Calculated properties

Q: What does a learned potential, on slabs that it relaxed and DFT didn't give for La<sub>4</sub>Ge<sub>3</sub> (I-43d, No. 220) (face: (1 0 0))?
A: The weighted surface energy ⟨γ⟩ from the Wulff construction (slabs optimised with an ML potential, not with DFT) is 1.15 J m-2, the relative area of the predominant {hkl} family on the equilibrium crystal shape (ECS), from MLIP-optimized slabs without DFT reoptimization is 41 %, the Wulff shape flatness (MLIP-relaxed slabs, no DFT relaxation) is 1, the Wulff shape elongation (MLIP-relaxed slabs, no DFT relaxation) is 1, the sphericity Ψ of the Wulff construction from slabs optimized with a machine-learned interatomic potential and not with DFT is 0.98 and the {100} contribution to the surface area of the equilibrium crystal shape (ECS), from slabs optimized with an ML potential rather than DFT is 12.7 %.